Q: What does LDA give for Al6NbTi (Cmmm, orthorhombic)?
A: The electronic DOS in a window of about ±0.2 eV centered on the Fermi energy is 0.316 states/eV per atom.